DFT results

crystal	symmetry	system	method	remark	maximum zone-center phonon frequency (no LO-TO splitting) [1/cm]
CdZn<sub>2</sub>S<sub>2</sub>Se	C222	(001) plane strained biaxially by +0.5%	HISS	without LO-TO splitting	327